{"compound": "Ti3Pd5", "space_group": "P4/mmm", "system": "biaxially strained by +1.6% in the (110) plane", "method": "r²SCAN", "atomic volume [Å³ per atom]": 15.6}
{"compound": "BaZnAg3", "space_group": "I4mm", "method": "GGA-PBEsol", "atomic volume [Å³ per atom]": 23.0}
{"compound": "PdNiO2", "space_group": "R-3m", "method": "PET-OMat-S (machine-learned potential)", "atomic volume [Å³ per atom]": 11.3}
{"compound": "NiAlGe", "space_group": "F-43m", "system": "16 GPa", "method": "GGA-PBEsol", "atomic volume [Å³ per atom]": 13.2}
{"compound": "Ba2P", "space_group": "Fm-3m", "method": "PET-OMat-S (machine-learned potential)", "atomic volume [Å³ per atom]": 38.5}
{"compound": "Cd4ZnTe5", "space_group": "Imm2", "method": "Stillinger-Weber (force field)", "atomic volume [Å³ per atom]": 32.8}
{"compound": "LaFBr2", "space_group": "P63/mmc", "method": "PBEsol+D3", "atomic volume [Å³ per atom]": 25.4}
{"compound": "Sr2IrSnN2", "space_group": "Pmmm", "method": "r²SCAN+rVV10", "atomic volume [Å³ per atom]": 19.5}
{"compound": "Cs2Pb2BrCl5", "space_group": "Cm", "method": "PET-MAD-S 1.6 (machine-learned potential)", "atomic volume [Å³ per atom]": 35.1}
{"compound": "TiNbP2", "space_group": "R3m", "method": "MACE-MPA-0 (machine-learned potential)", "atomic volume [Å³ per atom]": 15.4}
{"compound": "Ca6NiPd2In3", "space_group": "Cmmm", "method": "GGA-PBEsol", "atomic volume [Å³ per atom]": 23.7}
{"compound": "RaSnF6", "space_group": "R-3", "method": "r²SCAN+SOC", "atomic volume [Å³ per atom]": 15.4}